Computed values

compound	space group	case	experiment	functional	result
cubic CsSnBr3	Pm-3m	-	-	r2SCAN+rVV10	modulus of rigidity 11 GPa; E-modulus 28 GPa
8H-ZnS	P63mc	(11-20) surface	ZnS (phase not stated): ionisation energy = 7.5 eV	r2SCAN+rVV10	VBM depth below vacuum 6.4 eV
GaO₆Y₃	P1̄	NM calculation	-	r2SCAN	ρ 5.47 g/cc; cohesive energy (E_coh) 6.56 eV per atom
AgInSe₃Zn	Cm	-	-	HSE06	calculated electronic band gap 0.9 eV
IrAl2	Pnma	(100) surface	-	r2SCAN	work function φ 4.3 eV
AlLaO₆Te	P312	-	-	r2SCAN	modulus of rigidity 66 GPa; E-modulus 172 GPa
CaCuIn3	Pnma	-	-	r2SCAN+rVV10	ρ 6.58 g/cc; decomposition energy (negative if stable) 42 meV/atom; cohesive energy (E_coh) 3.20 eV per atom; DOS at EF 0.30 per eV per atom
N₆Ta₃Zr	P2₁/m	-	-	r2SCAN	heat of formation -1.4 eV per atom